Computed values

MACE-MPA-0+D3(BJ) (machine-learned potential) predicts that a neutral Cd interstitial in Cd7HgS7Se in Cm (32-atom cell, from the pure elements) has a formation energy of 1.01 eV.

DFT (PBEsol) gives a neutral Se vacancy (next to 2 Ga) in In<sub>4</sub>Ga<sub>3</sub>AlSe<sub>8</sub> in P-42m, no. 111 (32-site supercell, all Δμ = 0 relative to the elemental phases) a formation energy of 1.95 eV.

N12 gives a neutral Pb vacancy in RbPb<sub>2</sub>Br<sub>5</sub> in I4/mcm, no. 140 (32-site supercell, all Δμ = 0 relative to the elemental phases) (remark: doubtful: it includes the strain energy of another functional's geometry) a formation energy of 3.34 eV.

DFT (PBEsol) predicts that the neutral H interstitial in MgHf<sub>4</sub>N<sub>5</sub> in I4/m, no. 87 (30-site supercell, all Δμ = 0 relative to the elemental phases) has a formation energy of 1.54 eV.

DFT (PBEsol) gives a neutral Ti vacancy (next to 8 Ti) in Ti<sub>3</sub>Ag<sub>2</sub> in I4/mmm, no. 139 (25-atom supercell, Ag-rich conditions) a formation energy of 1.79 eV.

DFT (PBEsol) predicts that a neutral Bi vacancy in SrAuBiSe3 in P21/m (24-atom cell, from the pure elements) has a formation energy of 2.53 eV.

rev-vdW-DF2 predicts that the neutral Ba self-interstitial in BaSr<sub>3</sub>Pd in I4mm, no. 107 (25-site supercell, all Δμ = 0 relative to the elemental phases) (remark: doubtful: it includes the strain energy of another functional's geometry) has a formation energy of 1.27 eV.

r2SCAN meta-GGA predicts that the neutral Ga self-interstitial in Ga<sub>4</sub>AlP<sub>4</sub>As in I-4m2, no. 119 (50-site supercell, all Δμ = 0 relative to the elemental phases) has a formation energy of 3.96 eV.

HSE06 hybrid DFT predicts that a neutral Al antisite on the Ti site in ZrTi<sub>2</sub>Al<sub>5</sub> in C2/m, no. 12 (32-site supercell, all Δμ = 0 relative to the elemental phases) (remark: doubtful: it includes the strain energy of another functional's geometry) has a formation energy of 0.39 eV.

HSE06 hybrid DFT predicts that a neutral S vacancy (4-fold site) in MgTa<sub>2</sub>S<sub>4</sub> in Imm2, no. 44 (35-site supercell, all Δμ = 0 relative to the elemental phases) (remark: doubtful: it includes the strain energy of another functional's geometry) has a formation energy of 3.77 eV.

HSE06 hybrid DFT gives a neutral Te vacancy (site 1 of 2) in Sc<sub>4</sub>SbTe<sub>3</sub> in I4/mmm, no. 139 (32-site supercell, all Δμ = 0 relative to the elemental phases) (remark: doubtful: it includes the strain energy of another functional's geometry) a formation energy of 3.59 eV.

HSE06 hybrid DFT gives a neutral C vacancy (next to 6 Ti) in Ti3CrC4 in R-3m (32-atom cell, from the pure elements) (remark: doubtful: it includes the strain energy of another functional's geometry) a formation energy of 0.91 eV.

MACE-MPA-0 (machine-learned potential) gives a neutral Mg antisite on the Pd site in Mg<sub>3</sub>Pd in P6<sub>3</sub>cm, no. 185 (24-atom supercell, Pd-rich conditions) a formation energy of 2.96 eV.

r2SCAN meta-GGA predicts that the neutral H interstitial in BaLaFeBiO<sub>6</sub> in Cm, no. 8 (30-site supercell, all Δμ = 0 relative to the elemental phases) has a formation energy of 0.11 eV.

AM05 gives a neutral Al antisite on the Co site in Hf<sub>3</sub>RhCo<sub>2</sub>Al<sub>3</sub> in P31m, no. 157 (27-site supercell, all Δμ = 0 relative to the elemental phases) (remark: doubtful: it includes the strain energy of another functional's geometry) a formation energy of 0.31 eV.

DFT (PBEsol) predicts that a neutral Sr antisite on the Ba site in Ba<sub>2</sub>SrNBi in P4/mmm, no. 123 (30-site supercell, all Δμ = 0 relative to the elemental phases) has a formation energy of -0.14 eV.